Simulation summary

| compound | space group | case | functional | remark | theoretical energy gap [eV] | expt. |
|---|---|---|---|---|---|---|
| TiSi$_3$C$_4$ | P3m1 | - | DD-RSH-CAM | - | 1.7 | - |
| CdZnTe$_2$ | Pmc2$_1$ | sheared by +3% between the [100] and [001] axes | PBE0 | - | 2.4 | - |
| Hg$_5$Zn$_2$S$_7$ | I$\bar{4}$m2 | - | hybrid DFT (HSE06) | - | 1.0 | - |
| Ag2Na3H5 | C2/m | on the lattice of K2Na3H5 | DD-RSH-CAM | - | 3.0 | - |
| Sn$_2$Ge$_3$SeTe$_4$ | R3m | biaxial ε$_∥$ = -0.8%, (11$\bar{2}$0) plane | hybrid DFT (HSE06) | - | 0.5 | - |
| Cu$_2$InGaS$_4$ | I$\bar{4}$ | - | GW (G0W0 from PBEsol) | - | 2.4 | - |
| ZrW$_3$B$_4$ | Pmm2 | - | optB88-vdW | - | 0.0 | - |
| Mg$_2$RuAl | P6$_3$/mmc | - | HSE12s | - | 0.0 | - |
| PdPtF$_6$ | R$\bar{3}$ | under uniaxial strain of +0.5% in the [0001] direction | PBEsol+DMFT | - | 2.1 | - |
| Na$_2$CuSbS$_4$ | I$\bar{4}$2m | - | evGW0@r2SCAN | - | 1.7 | - |
| AgAu$_5$Ga$_2$ | I4/mmm | - | hybrid DFT (HSE06) | doubtful: it relaxed to a cell whose proportions differ from the given one's by over 8% | 0.0 | - |
| Cr$_4$NiGaS$_8$ | F$\bar{4}$3m | - | DFT (r2SCAN) | doubtful: the run may have ended in a false, metastable or unconverged electronic or spin state | 0.0 | - |
| Na2AuAs | Cmcm | - | DFT (r2SCAN) | - | 0.6 | - |
| MgInGaO$_4$ | R3m | biaxial ε$_∥$ = -3%, (0001) plane | hybrid DFT (HSE06) | - | 4.0 | - |
| ScAlN$_2$ | R3m | - | DFT-LDA | - | 2.7 | - |
| VRhZn | P4/nmm | -1% biaxial strain in the (001) plane | hybrid DFT (HSE06) | - | 0.0 | - |
| Rb$_3$InH$_6$ | Fm$\bar{3}$m | - | hybrid DFT (HSE06) | - | 2.8 | - |
| CdIn2PbCl6 | R3 | - | vdW-DF | - | 2.6 | - |
| LaMo$_2$B$_2$N | I4/mmm | - | BLYP | - | 0.0 | - |
| Ra$_3$Sr$_3$SO$_5$ | Cm | - | hybrid DFT (HSE06) | - | 4.0 | - |
| Al$_2$BP$_2$As | P3m1 | biaxial ε$_∥$ = -1%, (10$\bar{1}$0) plane | mBJ | - | 1.8 | - |
| HfTi$_3$C$_2$As$_2$ | P3m1 | - | DFT (r2SCAN) | - | 0.0 | - |
| Ca$_2$Cu$_2$AsSb | P$\bar{6}$m2 | - | hybrid DFT (HSE06) | doubtful | 0.4 | - |
| boron monosulfide | Fm$\bar{3}$m | - | hybrid DFT (HSE06) | - | 0.0 | BS (rhombohedral (r-BS), R-3m): optical gap = 3.1 eV (powder, absorption onset at 400 nm, p-type, UV-vis absorption) |
| CaLaPt$_4$ | F$\bar{4}$3m | - | hybrid DFT (HSE06) | - | 0.0 | - |
| BaSrHgSb$_2$ | Cmc2$_1$ | - | hybrid DFT (HSE06) | - | 0.6 | - |
| CaZnP | C2/m | +3% axial strain along [010] at fixed cross-section | evGW0@r2SCAN | - | 1.2 | - |
| ZrNbW2C2 | Pm | - | DFT-LDA | - | 0.0 | - |
| Mg2C | Fm-3m | -1.5% biaxial strain in the (001) plane | DD-r2SCANH | - | 1.7 | - |
| In$_2$Ga$_3$As$_4$Sb | R3m | biaxial ε$_∥$ = -1%, (0001) plane | DFT (PBEsol) | - | 0.0 | - |
| BaCa$_2$Br$_6$ | P$\bar{3}$1m | - | DD-RSH-CAM | - | 7.6 | - |
| Ag3AuTeSe | R3 | -0.8% biaxial strain in the (0001) plane | M08-HX | - | 3.7 | - |